Relaxed structures from a DFT study of interstitial C near the interface of nitrided SiO2 on the polar faces of 4H-SiC

They can include metastable forms and reference structures, such as a clean host or a free molecule. Learned potentials proposed many of the starting structures, and made any amorphous part.

A periodic cell (C84H3N13O62Si122, charge -3, net moment 1 μB), relaxed in r2SCAN:
284
Lattice="11.0972 0 0 -0.4268 11.089 0 -0.4669 -0.38 26.8402" pbc="T T T"
C 7.98 0.65 0.566
C 1.96 2.018 0.725
C 6.398 6.851 0.677
C 3.315 7.278 0.698
C 0.21 7.923 0.705
C 10.076 2.927 0.814
N 7.047 3.473 0.804
N 4.111 4.193 0.83
N 4.96 1.362 0.944
C 1.204 5.041 0.871
N 8.399 8.81 0.926
N 5.374 9.645 0.905
N 10.529 10.957 0.923
N 9.214 5.806 1.015
N 2.425 10.239 0.973
Si 9.705 1.12 1.32
Si 6.647 1.861 1.347
Si 3.703 2.575 1.342
Si 5.056 7.906 1.272
Si 2 8.523 1.337
Si 10.045 9.279 1.311
Si 7.095 9.993 1.264
Si 1.549 0.309 1.376
Si 0.726 3.317 1.422
Si 8.656 4.123 1.389
Si 2.999 5.471 1.38
Si 8.012 7.072 1.408
Si 4.11 10.773 1.386
Si -0.187 6.218 1.464
C 9.666 1.121 3.233
C 6.689 1.846 3.244
C 4.979 7.793 3.22
C 1.985 8.483 3.246
C 10.126 9.229 3.237
C 7.116 10.021 3.21
C 1.562 0.367 3.276
C 3.687 2.59 3.255
C 0.72 3.324 3.301
C 8.779 4.072 3.277
C 2.884 5.546 3.272
C -0.137 6.272 3.324
C 7.978 7.061 3.303
C 4.115 10.735 3.283
C 5.842 4.826 3.427
Si 8.824 10.473 3.849
Si 6.259 0.137 3.878
Si 3.272 0.878 3.895
Si 0.283 1.597 3.886
Si 8.376 2.349 3.878
Si 5.418 3.14 3.853
Si 2.443 3.829 3.896
Si 10.505 4.545 3.897
Si 7.49 5.318 3.891
Si 4.609 6.037 3.861
Si 1.591 6.76 3.885
Si 9.673 7.526 3.908
Si 6.684 8.284 3.861
Si 3.705 8.997 3.872
Si 0.717 9.725 3.881
C 6.265 0.126 5.796
C 3.275 0.87 5.804
C 0.287 1.599 5.792
C 8.396 2.344 5.792
C 5.414 3.062 5.797
C 2.437 3.83 5.802
C 10.533 4.557 5.8
C 7.572 5.325 5.82
C 4.551 6.076 5.805
C 1.577 6.779 5.799
C 9.685 7.532 5.81
C 6.686 8.272 5.792
C 3.697 9.003 5.796
C 0.72 9.728 5.793
C 8.827 10.471 5.772
Si 1.572 0.364 6.397
Si 9.674 1.105 6.389
Si 6.685 1.854 6.409
Si 3.724 2.595 6.404
Si 0.727 3.331 6.396
Si 8.818 4.083 6.4
Si 5.841 4.819 6.356
Si 2.873 5.562 6.406
Si -0.136 6.292 6.397
Si 7.973 7.036 6.414
Si 4.979 7.773 6.414
Si 2 8.501 6.416
Si 10.11 9.248 6.41
Si 7.117 9.986 6.403
Si 4.129 10.725 6.409
C 1.578 0.359 8.294
C 9.683 1.097 8.286
C 6.702 1.855 8.32
C 3.724 2.599 8.304
C 0.729 3.33 8.299
C 8.824 4.078 8.293
C 5.842 4.816 8.303
C 2.869 5.554 8.307
C -0.137 6.298 8.296
C 7.977 7.041 8.329
C 4.988 7.774 8.329
C 1.999 8.501 8.335
C 10.113 9.253 8.321
C 7.122 9.989 8.318
C 4.133 10.722 8.326
Si -0.122 -0.112 8.935
Si 7.98 0.624 8.935
Si 4.992 1.363 8.938
Si 2.03 2.075 8.889
Si 10.088 2.831 8.868
Si 7.121 3.59 8.927
Si 4.144 4.323 8.94
Si 1.16 5.087 8.892
Si 9.262 5.797 8.929
Si 6.266 6.535 8.937
Si 8.406 8.765 8.944
Si 5.415 9.488 8.95
Si 3.285 7.27 8.956
Si 0.287 8.012 8.951
Si 2.425 10.227 8.954
C 10.087 2.828 10.729
C 7.987 0.627 10.847
C 4.991 1.36 10.849
C 2.043 2.062 10.763
C 7.136 3.592 10.841
C 1.164 5.099 10.767
C 9.272 5.794 10.847
C -0.11 -0.104 10.854
C 4.147 4.323 10.871
C 6.274 6.538 10.853
C 3.278 7.264 10.88
C 0.279 8.01 10.876
C 8.414 8.774 10.852
C 5.413 9.479 10.865
C 2.423 10.221 10.882
Si 0.732 3.327 11.161
Si 9.709 1.137 11.443
Si 6.699 1.868 11.447
Si 8.864 4.057 11.438
Si 7.989 7.04 11.444
Si 1.59 0.388 11.508
Si 3.705 2.595 11.469
Si 5.865 4.816 11.486
Si 2.846 5.534 11.499
Si -0.119 6.268 11.495
Si 4.987 7.744 11.501
Si 1.985 8.487 11.499
Si 10.118 9.274 11.486
Si 7.119 9.994 11.465
Si 4.14 10.721 11.473
C 0.739 3.321 12.891
C 6.687 1.878 13.326
C 8.004 7.051 13.319
C 9.729 1.164 13.35
C 3.693 2.605 13.391
C 8.906 4.042 13.367
C 5.911 4.826 13.415
C 4.972 7.716 13.437
C 1.972 8.478 13.394
C 10.117 9.307 13.407
C 7.114 10.002 13.361
C 4.14 10.707 13.374
C 1.597 0.41 13.515
C 2.83 5.497 13.453
C -0.121 6.245 13.463
Si 0.362 1.831 13.914
Si 8.41 2.353 13.936
Si 2.217 3.729 13.907
Si -0.37 4.375 13.912
Si 7.673 5.323 13.94
Si 3.688 8.977 13.949
Si 6.26 0.155 13.964
Si 3.34 0.883 14.028
Si 5.428 3.123 14.008
Si 9.685 7.574 13.97
Si 6.704 8.256 13.987
Si 8.808 10.549 13.963
Si 4.559 5.955 14.079
Si 1.574 6.727 14.112
Si 0.724 9.738 14.091
C 0.735 3.292 15.213
H 6.722 8.247 15.47
O 8.394 2.192 15.579
O 7.99 5.435 15.556
O 3.496 8.942 15.577
O 8.557 10.741 15.601
N 6.309 0.407 15.711
O 3.649 0.968 15.656
O 4.567 5.673 15.727
N 9.531 7.759 15.685
N 5.388 3.102 15.775
N 0.748 9.426 15.844
N 1.651 6.795 15.898
Si 7.93 0.758 16.218
Si 5.069 1.463 16.32
H 0.718 3.267 16.302
Si 2.148 8.439 16.33
Si 9.024 6.303 16.45
O 10.396 5.438 16.744
Si -0.607 8.762 16.718
Si 5.038 4.492 16.767
Si 0.644 6.257 17.236
O 6.162 5.178 17.731
O 7.926 0.894 17.794
O 8.266 6.764 17.766
O 0.057 7.692 17.754
O 9.737 9.666 17.828
O 4.938 1.512 17.935
O 3.962 3.923 17.88
O 2.613 8.438 17.856
Si 6.921 6.352 18.549
O 1.206 5.654 18.649
O 6.012 7.689 18.677
O 0.368 0.58 18.755
Si 4.041 2.577 18.81
O 2.554 1.967 18.973
Si 10.049 10.455 19.205
Si 7.663 0.421 19.316
O 6.084 10.355 19.336
Si 2.528 8.831 19.414
O 2.156 10.406 19.448
Si 1.766 0.713 19.578
O 9.067 -0.188 19.784
Si 5.613 8.841 19.755
O 7.489 5.831 19.954
O 4.025 8.749 20.007
O 10.206 6.205 20.145
Si 0.757 6.327 20.119
O 1.507 7.798 20.137
O 7.464 1.774 20.163
O 4.666 2.771 20.264
O -0.346 9.781 20.531
Si 8.852 5.558 20.805
O 8.934 3.931 20.919
O 1.376 0.868 21.146
O 6.367 8.447 21.116
Si 7.928 2.744 21.401
O 1.253 5.577 21.45
Si 5.124 2.587 21.828
Si 0.205 10.66 21.821
O 6.544 3.386 21.948
O 7.546 10.563 22.115
O 5.49 1.036 22.173
O 8.628 6.235 22.231
O 8.701 1.892 22.539
Si 6.667 9.261 22.477
O 10.5 0.017 22.73
O 3.957 2.984 22.805
O 1.262 9.906 22.768
Si 8.97 0.365 23.022
Si 1.383 5.649 23.1
O 5.292 9.755 23.136
O 7.558 8.346 23.42
Si 5.27 0.169 23.531
Si 7.807 6.757 23.515
O 2.244 6.98 23.462
O 6.416 5.999 23.639
O 1.919 4.273 23.662
O -0.079 5.984 23.753
O 3.711 0.151 23.863
O 4.051 5.16 24.131
Si 3.448 3.62 24.249
Si 1.985 10.346 24.174
O 8.651 -0.011 24.572
O 4.58 7.585 24.675
O 6.154 0.672 24.795
Si 5.214 6.062 24.751
O 8.691 6.597 24.829
Si 2.968 7.551 24.785
O 2.424 9.05 24.986
O 1.416 0.113 25.092
O 2.522 2.49 25.076
Si 10.149 6.001 25.111
O -0.159 2.094 25.214
O 8.213 2.31 25.343
O 4.808 3.182 25.325
Si 7.592 0.794 25.542
O 9.886 4.434 25.482
Si 1.343 1.634 25.677
Si 9.663 2.873 25.839
O 2.571 6.693 26.117
O -0.256 7.094 26.136
C 5.671 5.596 26.408
H 0.775 4.649 26.62
Si 5.236 3.899 26.722

A periodic cell (C84H3N13O62Si122, charge -3, net moment 1 μB), relaxed in r2SCAN:
284
Lattice="11.0972 0 0 -0.4268 11.089 0 -0.4669 -0.38 26.8402" pbc="T T T"
Si 5.994 4.696 0.47
C 8.039 0.664 0.583
C 2.07 2.039 0.723
C 3.306 7.284 0.664
C 0.226 7.926 0.695
C 10.176 2.908 0.842
C 6.453 6.481 0.808
N 4.248 4.259 0.884
C 1.276 5.037 0.876
N 8.409 8.768 0.927
N 5.455 9.65 0.917
N 10.585 10.947 0.927
N 5.056 1.384 0.95
N 7.208 3.505 0.977
N 9.315 5.786 1.044
Si 5.112 7.848 1.036
N 2.495 10.244 0.96
Si 9.772 1.111 1.336
Si 2.043 8.529 1.318
Si 10.069 9.261 1.318
Si 7.14 9.995 1.284
Si 1.623 0.309 1.375
Si 6.735 1.877 1.392
Si 3.823 2.613 1.353
Si 0.815 3.318 1.435
Si 3.044 5.505 1.39
Si 8.065 7.024 1.421
Si 4.192 10.769 1.392
Si 8.812 4.107 1.47
Si -0.104 6.221 1.48
C 9.723 1.117 3.246
C 5.018 7.794 3.199
C 2.026 8.492 3.233
C 10.165 9.228 3.239
C 7.17 10.018 3.221
C 1.617 0.373 3.272
C 6.75 1.842 3.279
C 3.754 2.599 3.263
C 0.79 3.326 3.311
C 8.872 4.072 3.336
C 2.938 5.559 3.28
C -0.071 6.277 3.339
C 8.03 7.042 3.308
C 4.169 10.741 3.284
C 5.902 4.823 3.432
Si 6.711 8.271 3.842
Si 6.311 0.131 3.891
Si 3.328 0.881 3.894
Si 0.339 1.599 3.892
Si 8.44 2.344 3.906
Si 5.478 3.14 3.88
Si 2.508 3.838 3.903
Si 10.584 4.552 3.928
Si 7.552 5.311 3.915
Si 4.667 6.059 3.857
Si 1.649 6.774 3.893
Si 9.721 7.521 3.913
Si 3.762 8.989 3.852
Si 0.763 9.727 3.875
Si 8.87 10.47 3.861
C 6.306 0.126 5.806
C 3.316 0.875 5.805
C 0.331 1.603 5.798
C 8.442 2.344 5.811
C 5.458 3.065 5.813
C 2.484 3.834 5.809
C 10.587 4.562 5.821
C 7.614 5.324 5.835
C 4.597 6.075 5.809
C 1.622 6.787 5.805
C 9.726 7.533 5.814
C 6.728 8.272 5.787
C 3.734 9.009 5.792
C 0.758 9.733 5.79
C 8.868 10.473 5.78
Si 1.613 0.367 6.397
Si 9.718 1.105 6.399
Si 6.728 1.852 6.419
Si 3.764 2.598 6.411
Si 0.774 3.334 6.406
Si 8.865 4.085 6.411
Si 5.881 4.822 6.369
Si 2.917 5.568 6.408
Si -0.091 6.3 6.406
Si 8.011 7.04 6.416
Si 5.018 7.778 6.406
Si 2.042 8.509 6.415
Si 10.15 9.251 6.412
Si 7.155 9.982 6.405
Si 4.166 10.725 6.409
C 1.608 0.362 8.296
C 9.716 1.1 8.294
C 6.732 1.857 8.328
C 3.753 2.6 8.309
C 0.761 3.332 8.307
C 8.856 4.081 8.301
C 5.872 4.818 8.31
C 2.899 5.558 8.31
C -0.107 6.304 8.302
C 8.007 7.044 8.332
C 5.017 7.778 8.326
C 2.028 8.507 8.335
C 10.144 9.256 8.323
C 7.151 9.991 8.32
C 4.163 10.726 8.327
Si -0.093 -0.11 8.937
Si 8.009 0.625 8.938
Si 5.02 1.365 8.941
Si 2.058 2.077 8.893
Si 10.117 2.834 8.874
Si 7.15 3.593 8.931
Si 4.171 4.327 8.941
Si 1.188 5.091 8.894
Si 9.289 5.801 8.932
Si 6.293 6.541 8.937
Si 8.434 8.768 8.943
Si 5.443 9.491 8.947
Si 3.313 7.275 8.954
Si 0.315 8.017 8.952
Si 2.453 10.231 8.954
C 10.103 2.832 10.736
C 8.006 0.63 10.85
C 2.059 2.066 10.767
C 7.154 3.596 10.844
C 1.179 5.103 10.768
C 9.288 5.798 10.85
C -0.093 -0.1 10.857
C 5.009 1.363 10.851
C 4.162 4.327 10.868
C 6.29 6.543 10.851
C 3.295 7.269 10.878
C 0.295 8.015 10.876
C 8.431 8.778 10.851
C 5.431 9.483 10.863
C 2.439 10.226 10.881
Si 0.748 3.332 11.164
Si 9.725 1.141 11.447
Si 6.716 1.872 11.447
Si 8.879 4.062 11.445
Si 8.003 7.045 11.44
Si 1.605 0.392 11.507
Si 3.72 2.599 11.466
Si 5.878 4.821 11.48
Si 2.859 5.539 11.492
Si -0.107 6.274 11.494
Si 5.001 7.75 11.497
Si 1.999 8.492 11.495
Si 10.133 9.278 11.483
Si 7.136 9.997 11.463
Si 4.155 10.723 11.469
C 0.744 3.327 12.893
C 6.695 1.882 13.325
C 8.005 7.056 13.313
C 9.736 1.17 13.357
C 3.698 2.609 13.386
C 8.909 4.05 13.38
C 5.91 4.83 13.405
C 2.831 5.503 13.441
C 4.975 7.721 13.433
C 1.974 8.483 13.391
C 10.12 9.312 13.403
C 7.12 10.007 13.358
C 4.144 10.708 13.37
C 1.601 0.415 13.511
C -0.123 6.252 13.46
Si 0.369 1.838 13.916
Si 8.415 2.357 13.944
Si 2.224 3.736 13.903
Si -0.366 4.383 13.917
Si 7.663 5.331 13.934
Si 3.689 8.979 13.948
Si 6.263 0.157 13.954
Si 3.342 0.885 14.016
Si 5.432 3.126 13.999
Si 9.68 7.582 13.969
Si 6.706 8.261 13.982
Si 8.812 10.553 13.961
Si 4.556 5.961 14.062
Si 1.57 6.73 14.096
Si 0.724 9.743 14.084
C 0.746 3.303 15.216
H 6.718 8.255 15.465
O 3.64 0.966 15.645
O 8.392 2.187 15.589
O 7.923 5.465 15.556
O 3.482 8.932 15.576
O 8.557 10.739 15.602
N 6.302 0.405 15.701
O 4.538 5.673 15.706
N 9.487 7.79 15.681
N 5.382 3.101 15.765
N 0.732 9.43 15.838
N 1.616 6.791 15.882
Si 7.92 0.75 16.214
Si 5.06 1.461 16.302
H 0.733 3.279 16.306
Si 2.124 8.431 16.315
Si 8.949 6.343 16.448
Si 5 4.49 16.742
O 10.317 5.458 16.708
Si -0.639 8.79 16.711
Si 0.576 6.26 17.19
O 6.097 5.186 17.722
O 0.005 7.693 17.732
O 7.888 0.858 17.792
O 3.903 3.916 17.832
O 8.173 6.803 17.76
O 2.578 8.405 17.843
O 9.737 9.695 17.841
O 4.902 1.506 17.915
Si 6.83 6.369 18.546
O 1.085 5.653 18.622
O 5.903 7.69 18.709
O 0.235 0.665 18.812
Si 3.974 2.569 18.755
O 2.482 1.97 18.907
Si 9.975 10.482 19.233
Si 7.577 0.388 19.305
O 5.983 10.343 19.347
O 2.022 10.416 19.349
Si 2.421 8.847 19.381
Si 1.682 0.743 19.551
O 8.962 -0.248 19.796
Si 5.493 8.84 19.789
O 7.369 5.812 19.945
Si 0.577 6.385 20.035
O 3.897 8.787 20.023
O 7.374 1.748 20.14
O 10.028 6.251 20.101
O 1.365 7.835 20.086
O 4.582 2.753 20.218
O -0.401 9.84 20.565
Si 8.719 5.543 20.808
O 8.851 3.908 20.9
O 1.385 0.897 21.142
O 6.196 8.441 21.169
Si 7.836 2.721 21.374
O 1.034 5.634 21.373
Si 5.041 2.615 21.773
Si 0.181 10.717 21.84
O 6.456 3.406 21.886
O 5.425 1.097 22.208
O 7.583 10.381 22.165
O 8.465 6.163 22.252
O 8.552 1.821 22.512
Si 6.574 9.174 22.557
O 10.481 0.104 22.747
O 3.821 3.08 22.684
O 1.244 9.957 22.777
Si 8.915 0.316 23.017
Si 1.068 5.708 23
O 5.287 9.83 23.253
O 1.525 4.215 23.396
O 1.995 6.914 23.466
O 7.314 8.146 23.501
Si 5.264 0.245 23.587
Si 7.599 6.559 23.57
O 6.309 5.648 23.672
O -0.347 6.025 23.701
O 3.698 0.235 23.887
Si 2.956 3.673 23.929
O 4.448 7.21 24.162
Si 2.033 10.334 24.167
O 3.727 4.923 24.479
O 8.591 -0.032 24.573
Si 2.964 7.446 24.661
O 6.136 0.832 24.83
Si 5.151 5.736 24.876
O 8.499 6.448 24.9
O 2.571 9.013 24.851
O 2.561 2.522 25.001
O 1.492 0.089 25.14
Si 10.009 5.999 25.144
O -0.082 2.091 25.233
O 8.29 2.307 25.371
O 9.961 4.415 25.513
Si 7.602 0.827 25.566
Si 1.41 1.618 25.694
O 5.677 4.282 25.703
Si 9.733 2.861 25.872
O 2.516 6.75 26.086
O -0.346 7.103 26.118
C 5.441 6.749 26.397
H 0.828 4.67 26.625

A periodic cell (C84H3N13O62Si122, charge -1, net moment 1 μB), relaxed in r2SCAN:
284
Lattice="11.0972 0 0 -0.4268 11.089 0 -0.4669 -0.38 26.8402" pbc="T T T"
C 7.991 0.721 0.572
C 3.288 7.306 0.649
C 2.021 2.07 0.714
C 0.205 7.955 0.667
C 10.128 2.935 0.822
C 6.363 6.484 0.782
N 4.997 1.436 0.944
C 1.219 5.069 0.866
N 8.353 8.81 0.902
N 10.539 10.985 0.912
N 7.106 3.612 0.97
N 4.19 4.311 0.968
N 9.261 5.835 1.009
N 5.404 9.742 1.014
N 2.45 10.283 0.96
Si 5.067 7.946 1.083
Si 9.728 1.146 1.332
Si 2.007 8.568 1.301
Si 10.031 9.296 1.288
Si 7.095 10.06 1.298
Si 1.574 0.34 1.377
Si 6.68 1.925 1.361
Si 3.751 2.631 1.365
Si 0.765 3.347 1.425
Si 8.779 4.15 1.434
Si 5.854 4.801 1.407
Si 2.952 5.555 1.407
Si 8.03 7.079 1.386
Si 4.13 10.832 1.418
Si -0.153 6.264 1.463
C 9.682 1.152 3.234
C 4.985 7.83 3.173
C 1.992 8.521 3.215
C 10.125 9.257 3.212
C 7.141 10.06 3.222
C 1.571 0.405 3.266
C 6.706 1.882 3.255
C 3.702 2.625 3.268
C 0.745 3.357 3.297
C 8.83 4.108 3.304
C 5.854 4.855 3.289
C 2.883 5.598 3.284
C -0.119 6.31 3.317
C 7.978 7.077 3.275
C 4.118 10.787 3.297
Si 6.679 8.318 3.843
Si 6.27 0.166 3.891
Si 3.274 0.908 3.913
Si 0.296 1.63 3.892
Si 8.403 2.374 3.894
Si 5.42 3.124 3.894
Si 2.453 3.867 3.908
Si 10.546 4.585 3.919
Si 7.551 5.354 3.911
Si 4.59 6.122 3.87
Si 1.594 6.815 3.896
Si 9.683 7.557 3.898
Si 3.717 9.03 3.85
Si 0.723 9.755 3.866
Si 8.841 10.504 3.861
C 6.273 0.161 5.796
C 3.28 0.905 5.807
C 0.297 1.631 5.787
C 8.409 2.372 5.792
C 5.427 3.117 5.791
C 2.444 3.863 5.799
C 10.546 4.591 5.804
C 7.555 5.345 5.801
C 4.579 6.089 5.782
C 1.586 6.815 5.795
C 9.686 7.557 5.793
C 6.694 8.304 5.771
C 3.705 9.03 5.777
C 0.726 9.757 5.774
C 8.84 10.501 5.769
Si 1.576 0.392 6.4
Si 9.687 1.131 6.396
Si 6.702 1.883 6.415
Si 3.723 2.628 6.412
Si 0.734 3.36 6.406
Si 8.829 4.107 6.402
Si 5.847 4.85 6.41
Si 2.878 5.591 6.404
Si -0.128 6.327 6.404
Si 7.974 7.072 6.41
Si 4.992 7.808 6.405
Si 2.008 8.536 6.416
Si 10.118 9.276 6.409
Si 7.127 10.016 6.403
Si 4.135 10.751 6.41
C 1.579 0.383 8.286
C 9.687 1.124 8.28
C 6.703 1.883 8.311
C 3.73 2.626 8.296
C 0.734 3.357 8.293
C 8.826 4.108 8.282
C 5.846 4.843 8.309
C 2.876 5.584 8.294
C -0.134 6.328 8.289
C 7.98 7.063 8.312
C 4.99 7.797 8.309
C 2.003 8.53 8.323
C 10.118 9.277 8.31
C 7.125 10.013 8.305
C 4.136 10.747 8.316
Si -0.12 -0.088 8.935
Si 7.983 0.647 8.933
Si 4.994 1.386 8.938
Si 2.031 2.098 8.887
Si 10.091 2.857 8.868
Si 7.128 3.613 8.933
Si 4.143 4.349 8.945
Si 1.163 5.115 8.889
Si 9.266 5.824 8.93
Si 6.27 6.567 8.94
Si 8.41 8.789 8.938
Si 5.418 9.513 8.943
Si 3.287 7.299 8.953
Si 0.291 8.039 8.95
Si 2.427 10.253 8.953
C 10.084 2.852 10.722
C -0.113 -0.083 10.846
C 7.986 0.648 10.835
C 4.99 1.382 10.838
C 2.041 2.084 10.753
C 7.136 3.613 10.834
C 1.163 5.122 10.756
C 9.27 5.816 10.839
C 6.274 6.561 10.843
C 8.414 8.793 10.838
C 5.413 9.499 10.85
C 4.145 4.345 10.859
C 3.278 7.287 10.867
C 0.278 8.032 10.866
C 2.421 10.244 10.87
Si 0.73 3.35 11.156
Si 9.706 1.159 11.441
Si 6.698 1.888 11.443
Si 8.863 4.078 11.442
Si 7.988 7.062 11.441
Si 1.586 0.408 11.503
Si 3.702 2.616 11.462
Si 5.863 4.838 11.48
Si 2.843 5.557 11.491
Si -0.123 6.291 11.492
Si 4.984 7.766 11.496
Si 1.983 8.51 11.492
Si 10.117 9.294 11.481
Si 7.119 10.013 11.455
Si 4.138 10.74 11.463
C 0.732 3.341 12.883
C 9.724 1.182 13.345
C 6.684 1.894 13.314
C 7.997 7.069 13.31
C 7.112 10.019 13.345
C 3.686 2.622 13.374
C 8.899 4.06 13.369
C 5.902 4.842 13.399
C 2.823 5.515 13.434
C 4.966 7.734 13.424
C 1.966 8.497 13.382
C 10.112 9.322 13.396
C 4.136 10.722 13.355
C 1.588 0.427 13.499
C -0.131 6.264 13.453
Si 6.257 0.167 13.945
Si 0.357 1.85 13.906
Si 8.404 2.367 13.939
Si 2.212 3.748 13.896
Si -0.376 4.394 13.91
Si 7.66 5.342 13.933
Si 3.682 8.994 13.939
Si 3.331 0.897 14.003
Si 5.422 3.136 13.99
Si 9.674 7.594 13.97
Si 6.697 8.275 13.978
Si 8.806 10.562 13.951
Si 4.55 5.972 14.062
Si 1.565 6.743 14.091
Si 0.716 9.754 14.083
C 0.735 3.311 15.205
O 7.947 5.464 15.55
H 6.71 8.272 15.46
O 3.634 0.971 15.628
O 8.385 2.189 15.582
O 3.485 8.953 15.565
O 8.56 10.738 15.591
N 6.304 0.405 15.691
O 4.547 5.678 15.704
N 9.502 7.787 15.686
N 5.379 3.101 15.751
N 0.734 9.436 15.835
N 1.632 6.802 15.872
Si 7.924 0.747 16.206
Si 5.058 1.458 16.283
H 0.721 3.285 16.294
Si 2.133 8.444 16.308
Si 8.983 6.329 16.445
Si 5.005 4.487 16.734
O 10.355 5.451 16.708
Si -0.623 8.783 16.72
Si 0.613 6.257 17.189
O 6.116 5.156 17.72
O 0.032 7.684 17.737
O 7.921 0.833 17.787
O 3.901 3.907 17.817
O 8.216 6.768 17.768
O 2.593 8.419 17.835
O 4.895 1.488 17.893
O 9.765 9.686 17.861
Si 6.873 6.324 18.541
O 1.165 5.643 18.608
Si 3.984 2.559 18.732
O 5.949 7.647 18.708
O 0.264 0.643 18.871
O 2.503 1.964 18.967
Si 7.619 0.359 19.296
O 6.021 10.317 19.34
Si 10.007 10.451 19.265
Si 2.46 8.833 19.378
O 2.06 10.401 19.39
Si 1.714 0.723 19.598
Si 5.532 8.811 19.763
O 8.562 10.807 19.827
O 7.44 5.755 19.933
Si 0.684 6.338 20.042
O 3.94 8.757 20.01
O 7.423 1.719 20.14
O 10.143 6.155 20.105
O 1.424 7.806 20.099
O 4.66 2.754 20.167
O -0.371 9.796 20.601
Si 8.801 5.5 20.781
O 8.897 3.874 20.966
O 1.425 0.849 21.199
O 6.228 8.406 21.151
Si 7.885 2.667 21.386
O 1.185 5.618 21.407
Si 5.087 2.539 21.706
O 6.493 3.322 21.914
Si 0.228 10.656 21.876
O 5.446 1.009 22.129
O 8.585 6.228 22.194
O 7.636 10.288 22.234
O 8.596 1.749 22.519
Si 6.571 9.12 22.547
O 3.835 2.99 22.604
O 10.532 0.029 22.806
O 1.291 9.901 22.831
Si 8.966 0.256 23.046
Si 1.232 5.812 23.02
O 5.272 9.768 23.241
Si 5.277 0.204 23.53
Si 7.718 6.525 23.512
O 1.903 7.179 23.505
O 7.169 8.03 23.53
O 2.03 4.557 23.62
O 6.525 5.447 23.621
O -0.227 5.875 23.698
O 3.717 0.261 23.859
O 4.289 6.76 23.93
Si 3.212 3.545 23.988
Si 2.107 10.31 24.187
O 8.629 -0.039 24.616
Si 5.253 5.632 24.606
O 4.461 4.224 24.749
Si 3.012 7.454 24.671
O 6.15 0.818 24.766
O 8.617 6.49 24.836
O 2.831 9.051 24.882
O 2.535 2.462 24.968
Si 10.098 5.971 25.114
O 1.542 0.032 25.18
O -0.107 2.048 25.218
O 8.249 2.327 25.359
Si 7.593 0.826 25.538
O 9.947 4.403 25.521
Si 1.388 1.574 25.681
Si 9.714 2.846 25.846
O 2.595 6.679 26.058
O -0.288 7.094 26.096
C 5.655 6.404 26.187
O 5.053 7.637 26.195
H 0.796 4.692 26.616
